First-principles data

| crystal | space group | case | theory | result |
|---|---|---|---|---|
| tetragonal Hf₃Te₂ | I4/mmm | - | optB88-vdW | density of states within about 0.4 eV of the Fermi energy 0.665 states/eV per atom |
| Au4Zn3In | P4/mmm | neutral Zn vacancy (site 1 of 3), 32-atom cell, from the pure elements | PET-OMat-S (machine-learned potential) | ΔE_f 0.36 eV |